Computed values

HSE06 with independent particles, at 589 nm gives monoclinic USb2O6 in C2/m, #12 (wavelength: 589) a sub-direct-gap refractive index at 589 nm calculated with the HSE06 hybrid functional of 2.23 and an optical birefringence at λ = 589 nm calculated from HSE06 bands (provided ħω is below the direct bandgap) of 0.124.
HSE06 with independent particles, at 589 nm predicts that orthorhombic MgGa2GeN4 in Pmn21, #31 (wavelength: 589) has a sub-direct-gap refractive index at 589 nm calculated with the HSE06 hybrid functional of 2.17 and an optical birefringence at λ = 589 nm calculated from HSE06 bands (provided ħω is below the direct bandgap) of 0.021.
HSE06 with independent particles, at 589 nm predicts that orthorhombic Mg2GeS4 in Pnma, #62 (wavelength: 589) has a sub-direct-gap refractive index at 589 nm calculated with the HSE06 hybrid functional of 2.30 and an optical birefringence at λ = 589 nm calculated from HSE06 bands (provided ħω is below the direct bandgap) of 0.115.